DFT results

| formula | space group | case | functional | remark | result |
|---|---|---|---|---|---|
| gallium mononitride | P63mc, no. 186 | Ga knock-on, wurtzite structure, bonded to 4 N, 192-atom cell at 0 K, kicked about 3° off [000-1], 69° from pointing at a bonded neighbour, on a line that passes 0.2 Å from the N atom 3.2 Å ahead | r2SCAN molecular dynamics | not checked against measurements | Ed (any lasting lattice damage) 49.1 eV |
| a-In-Ga-O (cation ratio In:Ga = 1:2) | - | O atom (bonded to 2 In and 1 Ga; 3.78 Å from the defect) at interstitial H (charge +1; as a hydroxyl; nearest metals Ga at 2.4 Å, In at 2.6 Å, Ga at 3.1 Å, Ga at 3.2 Å and In at 3.2 Å) | LAK on r2SCAN geometries | such values missed their lab check; a learned potential made the glass; includes a lasting rearrangement of the glass | C_Q (e²qQ/h) of ¹⁷O 4.00 MHz |
| 5-atom Zn cluster on bare Ta-terminated θ-TaN(0001) | - | lowest form found, unreacted with the surface | DFT (PBEsol) | the same calculation in r2SCAN+rVV10 missed its lab check; a larger cell may hold a lower, longer shape | binding energy per atom relative to isolated adatoms (positive = bound) 0.05 eV; E_(N−1) + E1 − EN (adsorbed clusters and isolated adatom) 0.23 eV; formation energy per atom with respect to bulk metal -0.53 eV; energy released per atom on forming the adsorbed cluster from free gas-phase atoms (positive if exothermic) 2.12 eV; E_3 + E_2 − EN (adsorbed clusters, N the total number of atoms) 0.30 eV |
| Al/Al(111), single adatom at an A-type step with alternating Al and Sb edge atoms | - | - | RPBE | the same calculation in r2SCAN+rVV10 missed its lab check on barriers; the adatom is metastable, as it's lower once it enters or rearranges the surface; the added element's arrangement is assumed | hopping activation energy on the upper side of the step, on the terrace 0.056 eV; Ed for hopping along the lower side of the step edge 0.204 eV; energy barrier for an adatom at the upper step edge to hop down to the lower terrace 0.393 eV; Ehrlich–Schwoebel barrier for hopping (step-descent saddle energy minus terrace saddle energy) 0.508 eV; step-descent barrier by exchange, from the upper step edge 0.015 eV; ΔEES for the exchange mechanism, ETS(descent) − ETS(terrace) 0.130 eV |
| Ru(10-10) with 6.5 Cl per nm² on its terrace | - | etch step *RuO3 + *Cl → RuO3Cl(g) (the Ru is an adatom, and takes Cl from the terrace), 0.92 nm² cell | rev-vdW-DF2//r2SCAN+rVV10 | not checked against measurements; a higher saddle may lie on the way; its electronic state is in doubt; r2SCAN+rVV10's magnetism here may be an artefact | E_act 0.39 eV; ETS − E_products(ads) 0.91 eV |
| gas-phase protonolysis MoO2I2 + (CH3)3CNH2 → MoO2((CH3)3CNH)I + HI | - | - | transition-state theory with Eckart tunneling on ωB97M-V//ωB97X-D3(BJ) | this method missed its lab check on rates | base-10 logarithm of the limiting high-pressure rate constant k∞ in cm³ molecule⁻¹ s⁻¹ at 100 °C -20.8; base-10 logarithm of the limiting high-pressure rate constant k∞ in cm³ molecule⁻¹ s⁻¹ at 200 °C -19.7; base-10 logarithm of the limiting high-pressure rate constant k∞ in cm³ molecule⁻¹ s⁻¹ at 300 °C -19.0; base-10 logarithm of the limiting high-pressure rate constant k∞ in cm³ molecule⁻¹ s⁻¹ at 400 °C -18.5 |
| monoclinic HfO2 (-111) surface after fluorination (18.3 × 10¹⁴ F atoms/cm²) | - | O atom (bonded to C, and to Hf of the surface) of intact adsorbed W(CO)6, coverage 0.76 per nm² | HSE06 ΔSCF on r2SCAN+rVV10 geometries | its lab check passed, but had no case like this; the surface is metastable, as it has a lower form; a bond of the surface opens | EB(O 1s) (adsorbate-free surface E_vac = 0, calibrated to one experimental line) 539.67 eV; O 1s binding energy shift relative to the substrate peak 1.72 eV |
| CuAu-ordered GaAlAs2 | P-4m2 | Nb on Al's site, an ordered alloy | HSE06 hybrid DFT | - | luminescence band width at room temperature for capture of an electron by the defect with charge +1 0.20 eV |
| wurtzite AlN | P63mc | Hf on Al's site next to Ti on Al's site, charge +1, spin 1/2, about Cs symmetry, nucleus: Ti with 4 N at 1.94 to 2.08 Å, part of the defect and with the most spin | PBEsol on HSE06 geometries | not checked against measurements | CQ(⁴⁷Ti) -25.3 MHz |
| monoclinic zirconium(IV) oxide | P21/c, no. 14 | Cl–F defect pair (Cl_O–F_i), charge -1, spin 1/2, on the O site with 3 Zr at a mean 2.09 Å, about C1 symmetry, nucleus: Zr with 7 O at 2.05 to 2.28 Å, 5.63 Å from the atom with the most spin | HSE06 hybrid DFT | - | atomic spin population (Voronoi partitioning) 0.003 electrons; s-orbital spin population in the atom's PAW sphere 0.001 electrons; d contribution to the site's PAW-sphere spin magnetisation 0.002 electrons |
| α-cristobalite SiO2(101) surface with 4.9 single silanol groups per nm² | - | band of the Zn-O stretch of O bonded to Hf and Zn (mixed with the bend of OH bonded to Hf and Si; the lower in wavenumber of 2 such; one mode per cell) at the reacting site after the step Hf-O-H* + ZnEt2 → Hf-O-ZnEt* + C2H6 (earlier: HfCl4 binds at O-H and loses Cl as HCl, then H2O replaces the grafted group's Cl with OH, releasing HCl (three times)), 1.6 nm² cell | r2SCAN+rVV10 | the product may have lower forms | bond length averaged over the stretching bonds 1.862 Å; k∥ (Cartesian, interatomic, along the bond) 12.4 eV/Å² |
| ordered Hf0.5Zr0.5O2 | Pc, no. 7 | Ga–La defect pair (Ga_Hf–La_Hf), polar orthorhombic phase, Hf and Zr in alternate (001) planes, charge -1, spin 1/2, about C1 symmetry, nucleus: O with 2 Hf at 2.07 to 2.12 Å and 1 Zr at 2.15 Å, 2.62 Å from the atom with the most spin | r2SCAN on HSE06 geometries | this charge is never the stable one | CQ(¹⁷O) 1.38 MHz; atomic spin population (Voronoi partitioning) 0.050 electrons |
| amorphous InGaZnO4 of low density (5.53 g/cm³) | - | In atom (bonded to 5 O; 3.90 Å from the defect) at interstitial H (charge -1; as H on metal; nearest metals Ga at 1.5 Å, Ga at 2.7 Å, Ga at 2.8 Å, Ga at 3.2 Å and Zn at 3.3 Å) | r2SCAN meta-GGA | such values missed their lab check, which had only other elements; a learned potential made the glass; usually not the lowest form at this charge; includes a lasting rearrangement of the glass | ¹¹⁵In quadrupolar coupling constant C_Q 287 MHz; EFG asymmetry parameter η 0.22 |
| bare rutile SnO2(110) | - | ordered monolayer of the carboxylic acid C8H8O2 (R-COOH → RCOO* + H*, R = benzyl, H* on a surface anion), 3.11 molecules per nm², 2 per cell | optB88-vdW on rev-vdW-DF2 geometries | this kind of calculation missed its lab check; sensitive to the slab's thickness; such changes were mostly too negative | work function shift relative to the uncoated surface, from the vacuum potential step in the absence of band bending -1.58 eV |
| In_2/β-Si3N4(10-10) with surface NH2 and NH densities of 4.5 and 4.5 nm⁻², respectively | - | unreacted with the surface | HSE06+D3(BJ)//r2SCAN+rVV10 | the same calculation in r2SCAN+rVV10 missed its lab check; may include a change of the surface itself | energy of the non-flat (heaped or upright) geometry referenced to the flat-lying geometry 0.35 eV |
| gaseous Hf(NHMe)(NMe2)3 | - | name: tris(dimethylamido)(methylamido)hafnium | ωB97M-V without VV10//ωB97X-D3(BJ) | - | dipole moment μ 0.37 D |